* V3MnAl2 (P4mm): r²SCAN average volume per atom 14.3 Å^3/atom
* GaCaBa (#129): r²SCAN average volume per atom 36.7 Å^3/atom
* AlGaRuCo (#216): r²SCAN average volume per atom 12.5 Å^3/atom
* AlPd<sub>4</sub>NiAs (#123): r²SCAN average volume per atom 14.7 Å^3/atom
* CrNpF6 (R-3): r2SCAN+U average volume per atom 15.1 Å^3/atom
* Na2AgUS4 (P2/m): r²SCAN average volume per atom 21.8 Å^3/atom
* PtYGe<sub>2</sub> (#71): r²SCAN average volume per atom 19.3 Å^3/atom
* Bi<sub>2</sub>Pd<sub>3</sub>Sr<sub>2</sub> (#12): r2SCAN+rVV10 average volume per atom 24.5 Å^3/atom